DFT-r2SCAN predicts that an O atom (bonded to 2 In, 1 Ga and 1 Zn; 3.33 Å from the defect) at an O vacancy (charge 0; the missing O was bonded to 3 In and 1 Ga; nearest metals In at 1.4 Å, Ga at 2.1 Å, In at 2.3 Å, In at 2.6 Å and Zn at 3.3 Å) in amorphous In-Ga-Zn oxide (In:Ga:Zn = 3:2:1) (remark: such values missed their lab check; a learned potential made the glass; it may ionize in a larger cell) has a ¹⁷O QCC (C_Q) of -2.80 MHz and an asymmetry parameter of the nuclear quadrupole interaction of 0.59. HSE06 on r2SCAN geometries predicts that an O atom (bonded to 2 In, 1 Ga and 1 Zn at 1.88 to 2.34 Å) in amorphous oxide with a metal composition of In:Ga:Zn = 1:1:4 (quenched, defect-free, sample ID 4) (remark: such values missed their lab check; a learned potential made the glass) has a ¹⁷O QCC (C_Q) of 3.00 MHz.